First-principles data

r2SCAN predicts that W solute in Mo3Si (Pm-3n, cubic) (element-rich limits at μi = μi(pure element) or where a vacancy formation energy reaches zero, other compounds neglected) (remark: this method missed its lab check; this route is in doubt) has an equilibrium Ea for Mo-vacancy-assisted diffusion from the ground-state site, Mo-rich of 5.48 eV and an activation energy for Mo-vacancy-mediated diffusion at equilibrium under Si-rich conditions, referenced to the most stable site of 5.04 eV.